Computed values

According to DFT (LDA), wurtzite GaN with In on 16.7% of the cation sites (stress-free, one quasi-random Ga40In8N48 cell, single domain) (remark: the same calculation in r2SCAN+rVV10 missed its lab check) has a piezoelectric modulus d$_{33}$ of 3.4 pm/V, a piezoelectric modulus d$_{31}$ of -1.8 pm/V, a piezoelectric modulus d$_{15}$ of -4.1 pm/V and an effective piezoelectric coefficient d33,f of a clamped film along c of 2.45 pm/V.